{"compound": "rhombohedral ordered ZnS0.5Te0.5", "space_group": "R3m, no. 160", "method": "PBEsol", "calculated widest gap in the density of states around EF [eV]": 0.249, "calculated gap between the highest occupied and lowest unoccupied levels [eV]": 0.249, "experiment": "ZnS0.5Te0.5 (alloy): band gap = 2.36 eV"}
{"compound": "trigonal Si5C (11-20) surface", "space_group": "P3m1, no. 156", "system": "slab thickness = 3.6 Å", "method": "PBEsol", "VBM depth below vacuum [eV]": 4.94}
{"compound": "molybdenum germanide (MoGe2)", "system": "(001)-oriented slab, ~12 Å thick", "method": "PBEsol+SOC", "near-Fermi-level density of states (DOS, window half-width ≈ 0.2 eV) [states/eV per atom]": 0.674}
{"compound": "hexagonal NiHI (11-20) surface", "space_group": "P63/mmc, no. 194", "system": "slab thickness = 8.8 Å", "method": "PBE", "workfunction [eV]": 5.25}